amorphous In-Zn oxide (In:Zn = 1:3), Zn atom (bonded to 4 O; 2.75 Å from the defect) at an O vacancy holding one H (charge -1; as H on metal; the missing O was bonded to 3 In and 1 Zn; nearest metals In at 1.6 Å, In at 2.0 Å, Zn at 2.3 Å, In at 2.7 Å and In at 3.6 Å)
functional: LAK on r2SCAN geometries
remark: such values missed their lab check; a learned potential made the glass; it may ionize in a larger cell; metals trap two of the electrons, and in HSE06 such forms are almost never as stable as charge +1
⁶⁷Zn quadrupolar coupling constant C_Q: 32.6 MHz

amorphous oxide of Ga and Zn in the atomic ratio 1:5, Zn atom (bonded to 4 O; 3.33 Å from the defect) at an O vacancy holding two H (charge +2; as one H on metal and a hydroxyl; the missing O was bonded to 2 Ga and 1 Zn; nearest metals Ga at 1.7 Å, Zn at 2.0 Å, Ga at 2.9 Å, Zn at 3.0 Å and Ga at 3.3 Å)
functional: LAK on r2SCAN geometries
remark: such values missed their lab check; a learned potential made the glass; the sign means little, as η is near 1
⁶⁷Zn quadrupolar coupling constant C_Q: -19.0 MHz

amorphous oxide of Ga and Zn in the atomic ratio 1:2, Zn atom (bonded to 2 O and 1 H; to 4 O without the defect; 1.32 Å from the defect) at an O vacancy holding one H (charge -1; as H on metal; the missing O was bonded to 1 Ga and 3 Zn; nearest metals Zn at 1.3 Å, Ga at 1.7 Å, Zn at 2.0 Å, Zn at 2.1 Å and Zn at 3.2 Å)
functional: HSE06 on r2SCAN geometries
remark: such values missed their lab check; a learned potential made the glass; it may ionize in a larger cell; metals trap two of the electrons, and in HSE06 such forms are almost never as stable as charge +1
⁶⁷Zn quadrupolar coupling constant C_Q: 14.1 MHz

amorphous oxide of In and Zn in the atomic ratio 1:5, Zn atom (bonded to 4 O; 2.98 Å from the defect) at interstitial H (charge +1; as a hydroxyl; nearest metals Zn at 2.3 Å, Zn at 2.4 Å, Zn at 2.6 Å, Zn at 2.7 Å and Zn at 2.8 Å)
functional: r2SCAN meta-GGA
remark: such values missed their lab check; a learned potential made the glass; includes a lasting rearrangement of the glass; the sign means little, as η is near 1
⁶⁷Zn quadrupolar coupling constant C_Q: -15.2 MHz
EFG asymmetry parameter η: 0.99

amorphous oxide of Ga and Zn in the atomic ratio 1:1, Zn atom (neighbours O at 1.88, 1.89 and 1.90 Å; nearest metal Zn at 2.80 Å; 2.51 Å from the defect) at an O vacancy (charge +2; the missing O was bonded to 2 Ga and 1 Zn; nearest metals Zn at 2.5 Å, Ga at 2.9 Å, Ga at 2.9 Å, Zn at 2.9 Å and Ga at 3.1 Å)
functional: r2SCAN meta-GGA
remark: such values missed their lab check; a learned potential made the glass; includes a lasting rearrangement of the glass
⁶⁷Zn quadrupolar coupling constant C_Q: 51.7 MHz
EFG asymmetry parameter η: 0.35